Formula & Symmetry & System & Method & Result \\
\hline
MoRh & P2/m & - & HSE06 & mean atomic volume 14.2 Å³/atom \\
tetragonal Pb1 Si1 Sn2 & I$\bar{4}$2d & under uniaxial strain of +2% in the [110] direction & optB88-vdW & lowest optical-branch frequency at the BZ center (negative for an imaginary mode) 30.78 cm^-1 \\
monoclinic S1 Se4 Te1 Zr3 & Cm & - & r2SCAN+rVV10 & average Zr-site bond length (6 nearest neighbors) 2.707 Å \\
cubic Co1 V3 & Pm$\bar{3}$n & - & PBEsol+SOC & calculated E$_g$ 0.00 eV \\